At the DFT-r2SCAN level, cubic TiIrCuZn in F-43m, #216 shows an interband ε2 (3 eV) of 16 and an interband ε2 (5 eV) of 9.2.
At the DFT-HSE06 level, trigonal Y₃As₂P in P-3m1, #164 shows a calculated band gap of 0.00 eV.
At the r²SCAN+rVV10 level, monoclinic C₄H₈F₄O₂Te in C2/c, #15 shows a nearest neighbours (C–H) of 1.09 Å, a nearest neighbours (C–O) of 1.44 Å and a nearest neighbours (Te–F) of 1.89 Å.
According to r²SCAN shifted to the HSE06 gap, tetragonal GdDyZn₂As₂O₂ in P4mm, #99 (remark: 4f levels left out) has a calculated onset above band gap of 0.53 eV, an onset of direct absorption at 10 per μm of 3.00 eV, a direct absorption at 589 nm of 0.28 per μm and an efficiency of an ideal solar cell 0.5 μm thick by direct absorption of 14.4 %.